Computed values

amorphous Si76P24 oxide; r²SCAN+rVV10 (remark: a learned potential made the glass); mean Born effective charge (BEC) on oxygen atoms -1.58 e; mean Born effective charge (BEC) on phosphorus atoms 3.41 e; mean Born effective charge (BEC) on silicon atoms 3.33 e
a-Si₀.₅₅K₀.₃Na₀.₁₅Ox; r²SCAN+rVV10 (remark: a learned potential made the glass); mean Born effective charge (BEC) on potassium atoms 1.16 e; mean Born effective charge (BEC) on sodium atoms 1.04 e; mean Born effective charge (BEC) on oxygen atoms -1.59 e; mean Born effective charge (BEC) on silicon atoms 2.92 e
a-Hf-La-Sr-O-N (cation ratio Hf:La:Sr = 59:32:9, N/(N+O) = 0.3); r²SCAN+rVV10 (remark: a learned potential made the glass); mean Born effective charge (BEC) on hafnium atoms 4.52 e; mean Born effective charge (BEC) on lanthanum atoms 4.16 e; mean Born effective charge (BEC) on nitrogen atoms -3.13 e; mean Born effective charge (BEC) on oxygen atoms -2.63 e; mean Born effective charge (BEC) on strontium atoms 2.58 e
a-Ge–As–Se (5 at.% Ge, 36 at.% As and 59 at.% Se); r²SCAN+rVV10 (remark: a learned potential made the glass); mean Born effective charge (BEC) on arsenic atoms 1.56 e; mean Born effective charge (BEC) on germanium atoms 2.47 e; mean Born effective charge (BEC) on selenium atoms -1.17 e
a-Si₀.₅₁B₀.₂₇Na₀.₂₂Ox; r²SCAN+rVV10 (remark: a learned potential made the glass); mean Born effective charge (BEC) on boron atoms 2.18 e; mean Born effective charge (BEC) on sodium atoms 1.08 e; mean Born effective charge (BEC) on oxygen atoms -1.59 e; mean Born effective charge (BEC) on silicon atoms 3.16 e
a-Ge–Sb–Se (12 at.% Ge, 19 at.% Sb and 69 at.% Se); r²SCAN+rVV10 (remark: a learned potential made the glass); mean Born effective charge (BEC) on germanium atoms 2.56 e; mean Born effective charge (BEC) on antimony atoms 2.97 e; mean Born effective charge (BEC) on selenium atoms -1.26 e
amorphous Ta77La23 oxide; r²SCAN+rVV10 (remark: a learned potential made the glass); mean Born effective charge (BEC) on lanthanum atoms 4.49 e; mean Born effective charge (BEC) on oxygen atoms -2.45 e; mean Born effective charge (BEC) on tantalum atoms 5.86 e
a-Sn₀.₂₉In₀.₂₈Ga₀.₂₆Si₀.₁₇Ox; r²SCAN+rVV10 (remark: a learned potential made the glass); mean Born effective charge (BEC) on gallium atoms 2.98 e; mean Born effective charge (BEC) on indium atoms 3.28 e; mean Born effective charge (BEC) on oxygen atoms -1.96 e; mean Born effective charge (BEC) on silicon atoms 3.34 e; mean Born effective charge (BEC) on tin atoms 3.94 e
a-Hf₀.₆₇Al₀.₂₇Zr₀.₀₆Ox; r²SCAN+rVV10 (remark: a learned potential made the glass); mean Born effective charge (BEC) on aluminum atoms 3.06 e; mean Born effective charge (BEC) on hafnium atoms 4.91 e; mean Born effective charge (BEC) on oxygen atoms -2.36 e; mean Born effective charge (BEC) on zirconium atoms 5.03 e
a-Ge–Se–S (27 at.% Ge, 50 at.% Se and 23 at.% S); r²SCAN+rVV10 (remark: a learned potential made the glass); mean Born effective charge (BEC) on germanium atoms 2.41 e; mean Born effective charge (BEC) on sulfur atoms -1.24 e; mean Born effective charge (BEC) on selenium atoms -0.72 e
a-Ge–Te–Se (30 at.% Ge, 34 at.% Te and 36 at.% Se); r²SCAN+rVV10 (remark: a learned potential made the glass); mean Born effective charge (BEC) on germanium atoms 2.33 e; mean Born effective charge (BEC) on selenium atoms -1.57 e; mean Born effective charge (BEC) on tellurium atoms -0.39 e
a-Si₀.₇B₀.₁₅La₀.₁₅Ox; r²SCAN+rVV10 (remark: a learned potential made the glass); mean Born effective charge (BEC) on boron atoms 2.26 e; mean Born effective charge (BEC) on lanthanum atoms 3.80 e; mean Born effective charge (BEC) on oxygen atoms -1.73 e; mean Born effective charge (BEC) on silicon atoms 3.29 e